DFT results

formula; symmetry; system; functional; remark; result
PdAgN2; R-3m; -; DFT-r2SCAN; -; "density of states within about 0.2 eV of the Fermi level 0.881 states/eV per atom; mean Fermi velocity 2.498 10⁵ m/s; Drude plasma energy (mean over directions) 3.759 eV; Drude plasma energy (in the basal plane) 3.824 eV; Drude plasma energy (along c) 3.623 eV; resistivity times mean free path, ρλ (mean over directions) 9.759 10⁻¹⁶ Ω m²"
AlCoIrTa; #47; on the lattice of TaRuIrAl; DFT-r2SCAN; -; lowest optical phonon at the zone centre (negative if imaginary) 84.33 cm⁻¹
In4N3Sb; #6; -; GFN1-xTB (tight binding); doubtful: it relaxed to a cell whose proportions differ from the given one's by over 8%; lowest optical phonon at the zone centre (negative if imaginary) 22.02 cm⁻¹
ZrVMo; P3m1; -; DFT-HSE06; -; bulk modulus 166 GPa
HfNbNi; #46; -; DFT-r2SCAN; -; "electron-phonon coupling constant λ 0.672; electrons' mean free path at 300 K 2.135 nm"
Sc2InBN4; Pm; -; DFT-PBEsol; -; electron effective mass 0.20 electron masses
CsKMg2P2; P4mm; -; DFT-r2SCAN; -; volume 27.6 Å³ per atom
AlTi3Zr2; #166; -; DFT-PBEsol; -; volume 18.4 Å³ per atom